Calculated properties

r²SCAN gives Ag5AuF4 (Cm) an elastic stiffness constant C44 of 15.0 GPa, an elastic stiffness constant C55 of 15.2 GPa, an elastic stiffness constant C66 of 1.6 GPa, an elastic stiffness constant C15 of 8.3 GPa, an elastic stiffness constant C25 of -1.8 GPa and an elastic stiffness constant C35 of 10.7 GPa.
r²SCAN gives O6PdSe2 (P2_1/c, monoclinic) a mean Pd on-site force constant of 624 N/m, a mean Se on-site force constant of 463 N/m and a mean O on-site force constant of 246 N/m.
r2SCAN+rVV10 and r2SCAN gives Ag2CdSe3SiTe (Cm, monoclinic) an average LO phonon energy of 21 meV.
r2SCAN+rVV10 predicts that MnSbS2Br (C2/m) (at 300 K) has a frequency at 50% cumulative lattice thermal conductivity of 39 cm⁻¹ and a frequency at 90% cumulative lattice thermal conductivity of 117 cm⁻¹.
r2SCAN+U gives Ba3Br2Fe2O5 (I2_13, cubic) a Fe–O nearest-neighbor distance of 1.84 Å, a Ba–O nearest-neighbor distance of 2.65 Å and an O–Br nearest-neighbor distance of 3.16 Å.
r2SCAN+U predicts that Na6MnCl8 (Fm-3m) has a Na root mean square displacement (1D RMSD) at 298 K of 0.146 Å, a Mn root mean square displacement (1D RMSD) at 298 K of 0.125 Å and a Cl root mean square displacement (1D RMSD) at 298 K of 0.130 Å.
HSE06 + spin-orbit coupling predicts that positive charge carriers (holes) in anti-K2NiF4-type Ba4OSb2 has a S (900 K, doping 1e+18 cm⁻³) of 541 μV/K, a S (900 K, doping 1e+19 cm⁻³) of 363 μV/K, a S (900 K, doping 1e+20 cm⁻³) of 183 μV/K and a S (900 K, doping 1e+21 cm⁻³) of 79 μV/K.
r2SCAN+U+rVV10 gives O1-NiO2 (P-3m1) (at 300 K) a κ_lat of 280 W/m-K, a kL (no isotope scattering) of 340 W/m-K, a lattice thermal conductivity κL for 100 nm grains of 96 W/m-K, a phonon thermal diffusivity Dph of 100 mm²/s, a CV of 2.78 MJ/(m³ K) and a heat-capacity-weighted mean anharmonic linewidth relative to frequency (%) of 0.17.
r2SCAN+rVV10 gives MgSe2Zn (Pmn2_1, orthorhombic) a root-mean-square displacement of selenium atoms along a at 298 K of 0.111 Å, an rms displacement of Se along the b axis at 298 K of 0.112 Å and a u_rms,∥c(Se, 298 K) of 0.112 Å.
r2SCAN+rVV10 predicts that Cd2P2Se6 (R-3, rhombohedral) has a P–Se nearest-neighbor distance of 2.19 Å and a Cd–Se nearest-neighbor distance of 2.82 Å.
r2SCAN+U gives Ba2FeO6U (Fm-3m, cubic) (at T = 300 K) a κ_lat of 5.1 W/m-K, a kL (no isotope scattering) of 5.1 W/m-K, a lattice thermal conductivity κL for 100 nm grains of 4.1 W/m-K, a phonon thermal diffusivity Dph of 2.1 mm²/s, a CV of 2.40 MJ/(m³ K) and a heat-capacity-weighted mean anharmonic linewidth relative to frequency (%) of 2.6.
r2SCAN+rVV10 and PBEsol+U predicts that MnS4Sn (P2/m, monoclinic) has a static dielectric constant ε0 of 21.1.
r2SCAN + spin-orbit coupling predicts that monoclinic MoTe2 (remark: The undoped crystal's own electrons and holes change the coefficient by 10 μV/K or more up to 10²⁰ per cm³ at 300 K, up to 10²¹ at 600 K and up to 10²¹ at 900 K, and the second set's often at heavier doping and lower temperature too. Those values, of which some even have their sign reversed, hang on the overlap, and on giving electrons and holes the same relaxation time. r2SCAN can close a real gap. HSE06 gives these bands no gap) has a Seebeck coefficient S of the undoped material in its most conductive direction at room temperature of -44 μV/K, a Seebeck coefficient S of the undoped material in its most conductive direction at 600 K of -55 μV/K, a Seebeck coefficient S of the undoped material in its most conductive direction at 900 K of -52 μV/K, an undoped Seebeck coefficient along the second-best conducting direction at room temperature of -10 μV/K, an undoped Seebeck coefficient along the second-best conducting direction at 600 K of 15 μV/K and an undoped Seebeck coefficient along the second-best conducting direction at 900 K of 34 μV/K.
r²SCAN gives Li2Cu2O(SO4)2 (P42) a F_vib including zero-point energy at 50 K of 87 meV per atom, a F_vib including zero-point energy at 100 K of 85 meV per atom, a F_vib including zero-point energy at 200 K of 77 meV per atom, a F_vib including zero-point energy at 298 K of 61 meV per atom, a F_vib including zero-point energy at 600 K of -17 meV per atom and a F_vib including zero-point energy at 1000 K of -174 meV per atom.
HSE06 + spin-orbit coupling predicts that conduction electrons in B6Ba6O18SrZr (R-3, rhombohedral) (remark: The electrons are so heavy that they may hop rather than move in bands, which the calculation assumes) has a S (300 K, doping 1e+18 cm⁻³) of -748 μV/K, a S (300 K, doping 1e+19 cm⁻³) of -550 μV/K, a S (300 K, doping 1e+20 cm⁻³) of -353 μV/K and a S (300 K, doping 1e+21 cm⁻³) of -163 μV/K.
r2SCAN + spin-orbit coupling gives BeLiP (P4/nmm, tetragonal) an undoped thermopower S at 900 K with relaxation time inversely proportional to the DOS of -694 μV/K.